{"formula": "Mn at the (11-24)[1-100] symmetric tilt grain boundary in hcp Ru", "case": "substituting for Ru, 1.55 solute atoms per nm²", "xc": "LDA", "magnetic moment of the Mn solute [μB]": 2.82}